First-principles data

| crystal | symmetry | functional | result |
|---|---|---|---|
| K4MnGa3O8(OH)4 | P-4 | HSE | computed direct band gap 1.95 eV; computed Eg (with SOC) 1.87 eV |
| RbLaReTcO6 | C2/m | HSE | computed direct band gap 2.13 eV; crystallographic density Dx 7.98 g/cm3; energy relative to competing phases 68 meV atom⁻¹ |
| GeSi2Te5 | P-1 | r2SCAN+rVV10 | computed direct band gap 1.02 eV |
| yttrium iridium oxide YIr2O6 | P-31m | HSE | computed direct band gap 0.89 eV |
| Cu2HgSiTe2S2 | C2 | HSE | computed direct band gap 1.01 eV; computed Eg (with SOC) 0.95 eV |
| As16O41 | C2 | HSE | computed direct band gap 3.10 eV; computed Eg (with SOC) 3.07 eV |
| SrF2 | Amm2 | HSE | computed direct band gap 9.28 eV |
| V(PO4)F | C2/c | HSE | computed direct band gap 2.87 eV; crystallographic density Dx 3.33 g/cm3; energy relative to competing phases 6 meV atom⁻¹ |
| full-Heusler Fe2NbAl | Fm-3m | HSE | computed direct band gap 1.18 eV |
| BiScIrO6 | P321 | r2SCAN+rVV10 | computed direct band gap 0.31 eV |
| zirconium ruthenium oxide ZrRuO4 | I41md | HSE | computed direct band gap 1.79 eV |
| strontium calcium titanium oxide SrCaTiO4 | P4/nmm | HSE | computed direct band gap 3.75 eV |